DFT results

amorphous In-Ga-Zn oxide (In:Ga:Zn = 5:1:3), In atom (bonded to 6 O at 2.04 to 2.41 Å) (the higher in coupling of 2 such), defect-free, quenched sample 4
functional: HSE06 on r2SCAN geometries
remark: such values missed their lab check, which had only other elements; a learned potential made the glass
C_Q (e²qQ/h) of ¹¹⁵In: 201 MHz

amorphous In2O3, In atom (bonded to 6 O; to 5 O without the defect; 3.70 Å from the defect) at an O vacancy holding two H (charge +2; as one H on metal and a hydroxyl; the missing O was bonded to 4 In; nearest metals In at 1.9 Å, In at 2.2 Å, In at 2.3 Å, In at 2.5 Å and In at 3.7 Å)
functional: HSE06 on r2SCAN geometries
remark: such values missed their lab check, which had only other elements; a learned potential made the glass
C_Q (e²qQ/h) of ¹¹⁵In: -336 MHz

amorphous In-Ga-Zn oxide (In:Ga:Zn = 1:1:2), In atom (bonded to 6 O at 2.06 to 2.30 Å), defect-free, quenched sample 1
functional: LAK on r2SCAN geometries
remark: such values missed their lab check, which had only other elements; a learned potential made the glass; the sign means little, as η is near 1
C_Q (e²qQ/h) of ¹¹⁵In: 182 MHz

amorphous indium gallium zinc oxide with an atomic ratio of In:Ga:Zn = 3:1:1, In atom (bonded to 6 O; to 5 O without the defect; 3.44 Å from the defect) at an O vacancy (charge 0; the missing O was bonded to 2 In and 1 Zn; nearest metals In at 1.7 Å, Zn at 1.8 Å, In at 1.9 Å, In at 3.3 Å and Zn at 3.3 Å)
functional: LAK on r2SCAN geometries
remark: such values missed their lab check, which had only other elements; a learned potential made the glass; it may ionize in a larger cell; includes a lasting rearrangement of the glass; the sign means little, as η is near 1
C_Q (e²qQ/h) of ¹¹⁵In: 186 MHz

amorphous In-Ga oxide (In:Ga = 2:1), In atom (bonded to 6 O at 2.08 to 2.35 Å) (the higher in coupling of 2 such), defect-free, quenched sample 2
functional: LAK on r2SCAN geometries
remark: such values missed their lab check, which had only other elements; a learned potential made the glass
C_Q (e²qQ/h) of ¹¹⁵In: 196 MHz

amorphous In-Ga-Zn oxide (In:Ga:Zn = 2:1:1), In atom (bonded to 6 O at 2.10 to 2.60 Å), defect-free, quenched sample 7
functional: HSE06 on r2SCAN geometries
remark: such values missed their lab check, which had only other elements; a learned potential made the glass
C_Q (e²qQ/h) of ¹¹⁵In: 156 MHz

amorphous indium gallium zinc oxide with an atomic ratio of In:Ga:Zn = 1:1:4, In atom (bonded to 5 O; 2.00 Å from the defect) at an O vacancy (charge +2; the missing O was bonded to 1 In and 3 Zn; nearest metals In at 2.0 Å, Zn at 2.4 Å, Zn at 2.4 Å, Zn at 2.5 Å and Zn at 3.1 Å)
functional: DFT (r2SCAN)
remark: such values missed their lab check, which had only other elements; a learned potential made the glass
C_Q (e²qQ/h) of ¹¹⁵In: 105 MHz
ηQ: 0.53

amorphous InGaZnO4, In atom (bonded to 5 O at 2.02 to 2.63 Å), pristine structure from quench run 7
functional: HSE06 on r2SCAN geometries
remark: such values missed their lab check, which had only other elements; a learned potential made the glass; the sign means little, as η is near 1
C_Q (e²qQ/h) of ¹¹⁵In: 47 MHz

amorphous In-Ga-Zn oxide (In:Ga:Zn = 2:2:1), In atom (neighbours O at 2.13, 2.16, 2.26, 2.41 and 2.44 Å; H at 1.89 Å; nearest metal In at 3.25 Å; 1.89 Å from the defect) at interstitial H (charge -1; as H on metal; nearest metals In at 1.9 Å, In at 2.0 Å, Zn at 2.5 Å, Ga at 2.7 Å and Zn at 3.1 Å)
functional: HSE06 on r2SCAN geometries
remark: such values missed their lab check, which had only other elements; a learned potential made the glass; usually not the lowest form at this charge; includes a lasting rearrangement of the glass; the sign means little, as η is near 1
C_Q (e²qQ/h) of ¹¹⁵In: -139 MHz
ηQ: 1

In-Ga-O in the amorphous phase (In:Ga at. ratio 1:1), In atom (bonded to 7 O at 2.12 to 2.40 Å), pristine structure from quench run 4
functional: HSE06 on r2SCAN geometries
remark: such values missed their lab check, which had only other elements; a learned potential made the glass
C_Q (e²qQ/h) of ¹¹⁵In: -197 MHz

amorphous indium gallium zinc oxide with an atomic ratio of In:Ga:Zn = 10:1:1, In atom (bonded to 6 O at 2.15 to 2.25 Å), pristine structure from quench run 1
functional: DFT (r2SCAN)
remark: such values missed their lab check, which had only other elements; a learned potential made the glass
C_Q (e²qQ/h) of ¹¹⁵In: 143 MHz
ηQ: 0.78

amorphous indium gallium zinc oxide with an atomic ratio of In:Ga:Zn = 3:2:1, In atom (bonded to 6 O at 2.13 to 2.33 Å), pristine structure from quench run 2
functional: HSE06 on r2SCAN geometries
remark: such values missed their lab check, which had only other elements; a learned potential made the glass
C_Q (e²qQ/h) of ¹¹⁵In: 187 MHz

In-Ga-O in the amorphous phase (In:Ga at. ratio 3:1), In atom (bonded to 5 O and 1 H; to 6 O without the defect; 2.05 Å from the defect) at an O vacancy holding two H (charge +2; as one H on metal and a hydroxyl; the missing O was bonded to 2 In and 2 Ga; nearest metals Ga at 2.0 Å, In at 2.2 Å, Ga at 2.2 Å, In at 2.7 Å and Ga at 3.4 Å)
functional: DFT (r2SCAN)
remark: such values missed their lab check, which had only other elements; a learned potential made the glass
C_Q (e²qQ/h) of ¹¹⁵In: -200 MHz
ηQ: 0.50

amorphous In-Ga-Zn oxide (In:Ga:Zn = 4:1:1), In atom (bonded to 5 O and 1 H; to 5 O without the defect; 2.23 Å from the defect) at an O vacancy holding one H (charge -1; as H on metal; the missing O was bonded to 4 In; nearest metals In at 1.8 Å, In at 2.0 Å, In at 2.6 Å, In at 2.8 Å and In at 3.4 Å)
functional: HSE06 on r2SCAN geometries
remark: such values missed their lab check, which had only other elements; a learned potential made the glass; it may ionize in a larger cell; metals trap two of the electrons, and in HSE06 such forms are almost never as stable as charge +1
C_Q (e²qQ/h) of ¹¹⁵In: -217 MHz

amorphous indium gallium zinc oxide with an atomic ratio of In:Ga:Zn = 1:4:1, In atom (bonded to 5 O and 1 H; to 6 O without the defect; 1.99 Å from the defect) at interstitial H (charge -1; as H on metal; nearest metals In at 1.9 Å, In at 2.0 Å, Zn at 2.8 Å, In at 2.9 Å and Ga at 3.2 Å)
functional: HSE06 on r2SCAN geometries
remark: such values missed their lab check, which had only other elements; a learned potential made the glass; usually not the lowest form at this charge
C_Q (e²qQ/h) of ¹¹⁵In: 187 MHz

amorphous indium gallium zinc oxide with an atomic ratio of In:Ga:Zn = 1:3:2, In atom (bonded to 6 O; to 5 O without the defect; 2.92 Å from the defect) at interstitial H (charge +1; as a hydroxyl; nearest metals Ga at 2.3 Å, Zn at 2.7 Å, In at 2.7 Å, Ga at 2.9 Å and In at 2.9 Å)
functional: LAK on r2SCAN geometries
remark: such values missed their lab check, which had only other elements; a learned potential made the glass
C_Q (e²qQ/h) of ¹¹⁵In: 261 MHz